Computed values

[HSE06] O vacancy in a stack of orthorhombic Hf0.5Zr0.5O2 between TiN(111) electrodes, host: orthorhombic Hf0.5Zr0.5O2, site coordination: 2 Hf + 1 Zr, distance from electrode surface plane: 4.4 Å at interface 1, density: 6.3×10¹³ cm⁻² (remark: one site in one model; another form of the defect shifts it differently; includes a false magnetism of the electrode; only its sign was checked against measurements): electron injection barrier shift (positive = EWF increase) = 0.14 eV
[HSE06] O vacancy in an m-HfO2(001) stack contacted on both sides by TiN(111) electrodes, 2.1 Å from the outermost atomic plane of the electrode at interface 1, coordinated by 2 Hf and 1 Ti, 6.3×10¹³ cm⁻² (remark: one site in one model; only its sign was checked against measurements): electron injection barrier shift (positive = EWF increase) = -0.04 eV
[PBEsol] O vacancy in an m-ZrO2(010) stack contacted on both sides by TiN(001) electrodes, 2.0 Å from the outermost atomic plane of the electrode at interface 1, coordinated by 1 Ti and 2 Zr, 9.2×10¹³ cm⁻² (remark: one site in one model; the oxide holds a little charge at the Fermi level; only its sign was checked against measurements): electron injection barrier shift (positive = EWF increase) = -0.05 eV
[HSE06] interstitial H in a stack of amorphous HfO2 between W(110) electrodes with 6.2 more O per nm², 1.2 Å from the electrode's outer plane at interface 1, 8.8×10¹³ per cm² (remark: one site in one model; only its sign was checked against measurements): electron injection barrier shift (positive = EWF increase) = 0.01 eV